| formula | space group | method | In4PAs3–Al4PAs3 mixing energy (Amm2 endmembers as reference) [meV atom⁻¹] |
|---|---|---|---|
| AlIn3PAs3 | Amm2, no. 38 | PW91 | 11.96 |